DFT results

When IrCoGeSi [No. 4] is calculated with PBEsol, the formation energy is -0.4 eV/atom.
When ScInO<sub>3</sub> [No. 155] is calculated with PBE (remark: doubtful: it includes the strain energy of another functional's geometry), the formation energy is -2.5 eV/atom.
We ran r2SCAN on low-temperature Ni<sub>3</sub>Sn<sub>2</sub> and found that its formation energy is -0.2 eV/atom. When Ni3Sn2 (NiAs type, P63/mmc) is measured, the formation enthalpy is -46.05 kcal/mol (298 K).
We ran PBEsol on HgLiTe [No. 62] and found that its formation energy is -0.4 eV/atom.